| Crystal | Space group | Method | Remark | Formation energy [eV/atom] |
|---|---|---|---|---|
| Sc5SiSeS3 | Cm | AM05 | doubtful: it includes the strain energy of another functional's geometry | -1.62 |
| HgIn₂PbBr₄ | No. 12 | DFT (r2SCAN) | - | -0.87 |
| YRhZn₄ | No. 216 | PET-OMat-S (machine-learned potential) | - | -0.47 |
| Ge2SbSe3 | P21/m | hybrid DFT (HSE06) | doubtful: it includes the strain energy of another functional's geometry | -0.13 |